crystal, system, functional, remark, result
wurtzite AlN with Ca on 4.17% of the cation sites and Ta on 2.08% of the cation sites, "stress-free, one quasi-random Al45Ca2TaN48 cell, uniform polarization reversal through the layered hexagonal structure", PBEsol, not checked against measurements, "ferroelectric switching energy barrier 170.5 meV per formula unit; ΔE between final and initial polarization states, E_final − E_initial, with dopants kept on their original sites 1.8 meV per formula unit; spontaneous polarization Ps (half the switched charge along c) 129.8 μC cm⁻²"
"polar orthorhombic (Pca21) HfO₂ with Y on 6.25% of the cation sites and compensating vacancies on 1.56% of the O sites, with the dopants filling adjacent cation planes in turn, normal to the polar phase's b axis", "stress-free, Hf30Y2O63 cell, uniform polarization reversal with oxygen crossing the cation planes, through Pbcm", r2SCAN, not checked against measurements, "ferroelectric switching energy barrier 177.7 meV per formula unit; ΔE between final and initial polarization states, E_final − E_initial, with dopants kept on their original sites -0.1 meV per formula unit; spontaneous polarization Ps (half the switched charge along c) 68.4 μC cm⁻²"
polar o-ZrO₂ with 9.38% of the cations replaced by Ce, "stress-free, one quasi-random Zr29Ce3O64 cell, uniform polarization reversal with the polar and spacer layers swapping roles", r2SCAN+rVV10, not checked against measurements, "ferroelectric switching energy barrier 25.8 meV per formula unit; ΔE between final and initial polarization states, E_final − E_initial, with dopants kept on their original sites 0.0 meV per formula unit; spontaneous polarization Ps (half the switched charge along c) 49.0 μC cm⁻²"
wurtzite Ga0.75Sc0.25N with Al on 50% of the cation sites, "stress-free, one quasi-random Al24Sc12Ga12N48 cell, uniform polarization reversal through the layered hexagonal structure", LDA, not checked against measurements, "ferroelectric switching energy barrier 136.3 meV per formula unit; ΔE between final and initial polarization states, E_final − E_initial, with dopants kept on their original sites 2.5 meV per formula unit"
wz-AlN with a cation-site Sc concentration of 33.3%, "(0001) film at -2% biaxial strain, one quasi-random Al32Sc16N48 cell, uniform polarization reversal through the layered hexagonal structure", PBEsol, not checked against measurements, "ferroelectric switching energy barrier 330.1 meV per formula unit; ΔE between final and initial polarization states, E_final − E_initial, with dopants kept on their original sites 1.2 meV per formula unit"
wz-AlN with a cation-site Gd concentration of 33.3%, "(0001) film at 0% biaxial strain, one quasi-random Al32Gd16N48 cell, uniform polarization reversal through the layered hexagonal structure", r2SCAN, not checked against measurements, "ferroelectric switching energy barrier 368.5 meV per formula unit; ΔE between final and initial polarization states, E_final − E_initial, with dopants kept on their original sites 2.5 meV per formula unit"
polar orthorhombic (Pca21) ZrO2 with Ge on 6.25% of the cation sites, "(111) film at +1% biaxial strain, one quasi-random Zr30Ge2O64 cell, uniform polarization reversal through the tetragonal structure", PBEsol, not checked against measurements, "ferroelectric switching energy barrier 21.8 meV per formula unit; ΔE between final and initial polarization states, E_final − E_initial, with dopants kept on their original sites 14.1 meV per formula unit; spontaneous polarization Ps (half the switched charge along c) 42.4 μC cm⁻²"
Pca21-phase HfO₂ doped with 6.25% Y and 3.12% Si (cation-site basis) and containing 1.56% compensating O vacancies (O-site basis), "stress-free, one quasi-random Hf29Y2SiO63 cell, uniform polarization reversal with oxygen crossing the cation planes, through Pbcm", r2SCAN+rVV10, not checked against measurements, "ferroelectric switching energy barrier 150.7 meV per formula unit; ΔE between final and initial polarization states, E_final − E_initial, with dopants kept on their original sites 10.7 meV per formula unit; spontaneous polarization Ps (half the switched charge along c) 71.1 μC cm⁻²"
polar orthorhombic (Pca21) ZrO2 with Al on 3.12% of the cation sites and Ta on 3.12% of the cation sites, "stress-free, one quasi-random Zr30AlTaO64 cell, uniform polarization reversal through the tetragonal structure", LDA, not checked against measurements, "ferroelectric switching energy barrier 30.4 meV per formula unit; ΔE between final and initial polarization states, E_final − E_initial, with dopants kept on their original sites 0.2 meV per formula unit; spontaneous polarization Ps (half the switched charge along c) 54.3 μC cm⁻²"
polar orthorhombic ZrO₂ (space group 29) with cation-site Gd at 6.25% and compensating O vacancies on 1.56% of the O sublattice, "(111) film at 0% biaxial strain, one quasi-random Zr30Gd2O63 cell, uniform polarization reversal with the polar and spacer layers swapping roles", r2SCAN, not checked against measurements, "ferroelectric switching energy barrier 20.8 meV per formula unit; ΔE between final and initial polarization states, E_final − E_initial, with dopants kept on their original sites 4.8 meV per formula unit; spontaneous polarization Ps (half the switched charge along c) 46.0 μC cm⁻²"
polar orthorhombic (Pca21) ZrO2, "(001) film at -1% biaxial strain, lowest unconstrained path found for polarization reversal in 32 formula units", r2SCAN, not checked against measurements, ferroelectric switching energy barrier 31.4 meV per formula unit
polar orthorhombic Hf₀.₅Zr₀.₅O₂ (space group 29) with cation-site Lu at 12.5% and compensating O vacancies on 3.12% of the O sublattice, "stress-free, one quasi-random Hf14Zr14Lu4O62 cell, uniform polarization reversal with the polar and spacer layers swapping roles", r2SCAN, not checked against measurements, "ferroelectric switching energy barrier 39.2 meV per formula unit; ΔE between final and initial polarization states, E_final − E_initial, with dopants kept on their original sites 34.9 meV per formula unit; spontaneous polarization Ps (half the switched charge along c) 40.4 μC cm⁻²"
polar orthorhombic ZrO₂ (space group 29) with cation-site Pb at 9.38% and compensating O vacancies on 4.69% of the O sublattice, "stress-free, one quasi-random Zr29Pb3O61 cell, uniform polarization reversal with oxygen crossing the cation planes, through Pbcm", r2SCAN+rVV10, not checked against measurements, "ferroelectric switching energy barrier 105.6 meV per formula unit; ΔE between final and initial polarization states, E_final − E_initial, with dopants kept on their original sites 0.8 meV per formula unit; spontaneous polarization Ps (half the switched charge along c) 61.4 μC cm⁻²"
polar orthorhombic (Pca21) HfO2 with In on 6.25% of the cation sites and Ta on 6.25% of the cation sites, "stress-free, one quasi-random Hf28In2Ta2O64 cell, lowest unconstrained path found for polarization reversal in 32 formula units", HSE06 on r2SCAN+rVV10 geometries, not checked against measurements, ferroelectric switching energy barrier 67.7 meV per formula unit
Ca-V co-doped wurtzite AlN with 16.7% Ca and 8.33% V on the cation sites, "stress-free, one quasi-random Al36Ca8V4N48 cell, lowest unconstrained path found for polarization reversal in 48 formula units", LDA, not checked against measurements, ferroelectric switching energy barrier 72.1 meV per formula unit
"wurtzite GaN doped with Sc (50% of all cation sites), with the dopants restricted to alternating c-planes", "stress-free, Ga24Sc24N48 cell, uniform polarization reversal through the layered hexagonal structure", r2SCAN+rVV10, not checked against measurements, "ferroelectric switching energy barrier 100.8 meV per formula unit; ΔE between final and initial polarization states, E_final − E_initial, with dopants kept on their original sites 0.1 meV per formula unit"
polar orthorhombic (Pca21) HfO2 with Y on 6.25% of the cation sites and Ta on 6.25% of the cation sites, "stress-free, one quasi-random Hf28Y2Ta2O64 cell, lowest unconstrained path found for polarization reversal in 32 formula units", r2SCAN+rVV10, not checked against measurements, ferroelectric switching energy barrier 56.6 meV per formula unit
noncentrosymmetric orthorhombic Pca2₁ polymorph of HfO₂, "(001) film at -3% biaxial strain, uniform polarization reversal with the polar and spacer layers swapping roles", HSE06 on r2SCAN+rVV10 geometries, not checked against measurements, ferroelectric switching energy barrier 83.0 meV per formula unit
"ZrO₂ (polar orthorhombic, No. 29) doped with In and Ta on 6.25% and 6.25% of the cation sites respectively", "stress-free, one quasi-random Zr28In2Ta2O64 cell, lowest unconstrained path found for polarization reversal in 32 formula units", r2SCAN+rVV10, not checked against measurements, ferroelectric switching energy barrier 38.8 meV per formula unit
Zn-Hf co-doped wurtzite AlN with 25% Zn and 25% Hf on the cation sites, "stress-free, one quasi-random Al24Zn12Hf12N48 cell, lowest unconstrained path found for polarization reversal in 48 formula units", r2SCAN+rVV10, not checked against measurements, ferroelectric switching energy barrier 65.0 meV per formula unit
wz-Ga₀.₇₅Sc₀.₂₅N with a cation-site La concentration of 2.08%, "stress-free, one quasi-random Ga35Sc12LaN48 cell, uniform polarization reversal through the layered hexagonal structure", LDA, not checked against measurements, "ferroelectric switching energy barrier 252.6 meV per formula unit; ΔE between final and initial polarization states, E_final − E_initial, with dopants kept on their original sites 6.9 meV per formula unit; spontaneous polarization Ps (half the switched charge along c) 122.1 μC cm⁻²"
polar o-Hf₀.₅Zr₀.₅O₂ with 6.25% of the cations replaced by Ce, "(001) film at -1% biaxial strain, one quasi-random Hf15Zr15Ce2O64 cell, uniform polarization reversal with oxygen crossing the cation planes, through Pbcm", LDA, not checked against measurements, "ferroelectric switching energy barrier 140.4 meV per formula unit; ΔE between final and initial polarization states, E_final − E_initial, with dopants kept on their original sites -0.1 meV per formula unit; spontaneous polarization Ps (half the switched charge along c) 68.8 μC cm⁻²"
Zn-Zr co-doped wurtzite AlN with 25% Zn and 25% Zr on the cation sites, "stress-free, one quasi-random Al24Zn12Zr12N48 cell, uniform polarization reversal through the layered hexagonal structure", r2SCAN+rVV10, not checked against measurements, "ferroelectric switching energy barrier 124.3 meV per formula unit; ΔE between final and initial polarization states, E_final − E_initial, with dopants kept on their original sites -4.3 meV per formula unit; spontaneous polarization Ps (half the switched charge along c) 108.3 μC cm⁻²"
Pca21-phase Hf₀.₅Zr₀.₅O₂ doped with 3.12% Y and 3.12% Gd (cation-site basis) and containing 1.56% compensating O vacancies (O-site basis), "stress-free, one quasi-random Hf15Zr15YGdO63 cell, uniform polarization reversal with oxygen crossing the cation planes, through Pbcm", r2SCAN+rVV10, not checked against measurements, "ferroelectric switching energy barrier 144.0 meV per formula unit; ΔE between final and initial polarization states, E_final − E_initial, with dopants kept on their original sites 3.4 meV per formula unit; spontaneous polarization Ps (half the switched charge along c) 66.1 μC cm⁻²"